Simulation summary

Q: What does DFT-r2SCAN give for ordered InSn₀.₅Ge₀.₅Te₂ [#10]?
A: The formation energy is -0.24 eV atom⁻¹.

Q: What does RPA@r2SCAN give for TaPt [P4/mmm]?
A: The formation energy is -0.68 eV atom⁻¹.

Q: What does DFT (LDA) give for TiVN [P3m1]?
A: The formation energy is -1.57 eV atom⁻¹.

Task: estimate the SevenNet-0 (machine-learned potential) result for PtS₄Se₄Sn₃ [#156] (remark: doubtful: it includes the strain energy of another functional's geometry).
Answer: formation energy -0.33 eV atom⁻¹

Experiment gives AgGaTe2 (I-42d) a formation enthalpy of -140.2 kJ/mol.
Task: estimate the DFT-r2SCAN result for AgGaTe₂ (silver gallium telluride) [#166].
Answer: formation energy -0.15 eV atom⁻¹

Q: What does r2SCAN+rVV10 give for ordered PdSe₁.₇₅S₀.₂₅ [#156] (remark: doubtful: it includes the strain energy of another functional's geometry)?
A: The formation energy is -0.32 eV atom⁻¹.

Task: estimate the PET-OMat-S (machine-learned potential) result for intermetallic CaZrIr [#129].
Answer: formation energy -0.59 eV atom⁻¹

Q: What does DFT-r2SCAN give for intermetallic LaYRhCu [#38]?
A: The formation energy is -0.52 eV atom⁻¹.